Crystal	Space group	Method	Result
Rh3Te8	R-3	r²SCAN+rVV10	elastic constant (C11) 134 GPa; elastic constant (C12) 41.1 GPa; elastic constant (C13) 42.3 GPa; elastic constant (C33) 128 GPa; elastic constant (C44) 59.6 GPa; elastic constant (C14) 11.0 GPa
Ti5SnSb2	I4/mcm	DFT (r2SCAN)	elastic constant (C11) 221 GPa; elastic constant (C12) 111 GPa; elastic constant (C13) 61.1 GPa; elastic constant (C33) 205 GPa; elastic constant (C44) 40.2 GPa; elastic constant (C66) 81.0 GPa
K2BiF5	Pnma	DFT (r2SCAN)	elastic constant (C11) 33.5 GPa; elastic constant (C12) 17.3 GPa; elastic constant (C13) 22.2 GPa; elastic constant (C22) 68.0 GPa; elastic constant (C23) 26.6 GPa; elastic constant (C33) 50.3 GPa
Zn7Al5	C2/m	DFT (r2SCAN)	elastic constant (C44) 6.9 GPa; elastic constant (C55) 16.2 GPa; elastic constant (C66) 14.5 GPa; elastic constant (C15) 6.6 GPa; elastic constant (C25) -0.5 GPa; elastic constant (C35) 12.4 GPa